compound	space group	case	theory	remark	result
(101̄0) surface of GaN, capped with one NH₂ per top-layer Ga and one H per top-layer N, in which 1.0 NH₂ per nm² have been replaced by Br	-	0.99 nm² slab cell	r²SCAN+rVV10	-	shift of the vacuum level from the unmodified surface (against the potential deep in the slab) 0.44 eV
amorphous GeSe2	-	reaction Se-Se + HCl → Se-Cl + H-Se of one molecule with one Se-Se bond, at one 2.4 Å bond picked for a low transition state, with the attacked Se bonded to 1 Ge and 1 Se, and the leaving Se to 1 Ge and 1 Se at an angle of 94° to the bond	r²SCAN+rVV10	this method missed its lab check on reaction energies; a learned potential made the glass	free energy of reaction (each gas at 1 bar, 25 °C) 1.20 eV; free energy of reaction (each gas at 1 bar, 400 °C) 1.73 eV; free energy of reaction (each gas at 1 bar, 900 °C) 2.41 eV
CO adsorbed on AlN(0001) with OH on 3/4 of the top Al atoms and H₂O on the remaining 1/4	-	undissociated, 1.00 molecules/nm²	rev-vdW-DF2//r²SCAN+rVV10	not checked against measurements; the slab has an unscreened polarization field; the surface is metastable, as it has a lower form	adsorption energy (negative if bound) -0.15 eV
amorphous In-Ga oxide (In:Ga = 1:2)	-	Ga atom (bonded to 4 O; to 5 O without the defect; 1.86 Å from the defect) at an O vacancy (charge 0; the missing O was bonded to 1 In and 2 Ga; nearest metals Ga at 1.6 Å, In at 1.7 Å, Ga at 1.9 Å, Ga at 3.0 Å and Ga at 3.4 Å)	LAK on r²SCAN geometries	such values missed their lab check; a learned potential made the glass	quadrupole coupling C_Q of ⁷¹Ga -15.8 MHz
reaction Rh(EtCp)(cod)* + O* → Rh(EtCp)* + cyclo[CH(O)CH2CH2CHCHCH2CH2CH]* on Rh(100)	-	cod: 1,5-cyclooctadiene	harmonic transition-state theory on r²SCAN+rVV10//rev-vdW-DF2	the same calculation in rev-vdW-DF2 missed its lab check on barriers; only an estimate, as no saddle converged	log10 of the backward rate constant in s⁻¹ (300 °C, per site at unit coverages) -30.6
cubic Mo	Im3̄m	pair of substitutional nickel (replacing molybdenum) and interstitial oxygen atoms, supercell: 108 sites, separation: 2.76 Å, shared host neighbors: none, Mo neighbors of O: 5	r2SCAN	not checked against measurements; the interaction reaches far, so further shells and periodic images may matter	binding energy (positive if they attract) 0.500 eV
intact Si–O bond near the amorphous Al₂O₃/amorphous SiO₂ interface	-	0.4 Å into the amorphous Al2O3 from interface 1, total charge 0, reaction: Si-O + HF → Si-F + H-O	HISS	one path at one site in one model; an end point may not be fully relaxed; the path dips below its start; not checked against measurements	energy of the initial state relative to the neutral site alone and HF in the gas -0.22 eV
hydroxylated monoclinic HfO₂(1̄11) surface (2.3 terminal OH/nm², 2.3 bridging OH/nm²)	-	surface O atom (bonded to 3 Hf, and to Hf of the adsorbate; 1.1 Å below the adsorbate-free surface's top heavy atom) beside intact adsorbed Hf(OtBu)4, adsorption density 0.57 nm⁻²	PBEsol ΔSCF on r²SCAN+rVV10 geometries	its lab check passed, but had no case like this	core-level O 1s binding energy (from the vacuum level of the adsorbate-free surface, calibrated to one measured line) 535.25 eV; core-level O 1s binding-energy shift (relative to the substrate's own line) -0.09 eV
a-ZrO₂ on a-Al₂O₃	-	Zr atom (bonded to 6 O at 2.00 to 2.40 Å and 1 Al at 3.20 Å; 2.0 Å from the defect's centre; 0.4 Å into the amorphous ZrO2 from the interface) at an O vacancy (charge +1; spin moment 1 μB; 0.5 Å into the amorphous Al2O3 from the interface) in a stack	PBEsol ΔSCF on HSE06 geometries	atoms' shifts narrowly missed their lab check; one small model of the interface	initial-state part of the Zr 3d shift (relative to the same atom without the defect) 0.20 eV; final-state (screening) part of the Zr 3d shift (relative to the same atom without the defect) -0.40 eV
amorphous-phase InGaZnO₄	-	metal atom (of those within 4 Å) whose 1s level changes most at interstitial H (charge +1)	r²SCAN ΔSCF	not checked against measurements; a learned potential made the glass; some sites include a lasting rearrangement of the glass	scatter (1σ) of the core-level Ga 2p binding-energy shift (over 26 sites where that is Ga) 0.24 eV; scatter (1σ) of the core-level In 3d binding-energy shift (over 13 sites where that is In) 0.31 eV
amorphous HfO2 on amorphous Al2O3	-	Hf atom (bonded to 7 O at 1.99 to 2.43 Å; 2.7 Å from the defect's centre; 1.0 Å into the amorphous HfO2 from the interface) at interstitial H (charge +1; 0.7 Å into the amorphous HfO2 from the interface) in a stack	HSE06 ΔSCF	atoms' shifts narrowly missed their lab check; one small model of the interface; includes a wider rearrangement of the stack; the frozen core made Hf's shifts 21% too large in test molecules	core-level Hf 4f binding-energy shift (relative to the mean line inside the amorphous HfO2 without the defect) 0.73 eV
cubic aluminum antimonide AlSb	F4̄3m	primary Sb recoil, PKA bonded to 4 Al, 144-atom supercell, T = 0 K, recoil about 3° off [1̄1̄1̄] and 3° from the direction to a bonded neighbor, impact parameter 0.1 Å with the Al atom 2.7 Å ahead, single trajectory at a PKA energy of 10.9 eV	r²SCAN molecular dynamics	-	potential energy over the perfect crystal's (at 7.93 fs) 0.62 eV; potential energy over the perfect crystal's (at 10.72 fs) 1.17 eV; potential energy over the perfect crystal's (at 16.61 fs) 2.58 eV; potential energy over the perfect crystal's (at 23.36 fs) 3.33 eV; potential energy over the perfect crystal's (at 34.66 fs) 3.32 eV; potential energy over the perfect crystal's (at 50.39 fs) 4.47 eV